Calculated properties

NiRuWTi (F-43m) was studied in GGA-PBEsol, where its lowest optical phonon at the zone centre (negative if imaginary) equals 25.66 cm⁻¹.